Compound & Symmetry & System & Method & Shortest P-Al distance [Å] & Distance of P from the nearest ideal Al site [Å] & Length of P's hop [Å] \\
\hline
aluminum & Fm-3m, no. 225 & diffusion of interstitial P, at the highest-energy saddle point for 3D diffusion, P coordinated by 4 Al & r2SCAN meta-GGA & 2.22 & 1.68 & 1.29 \\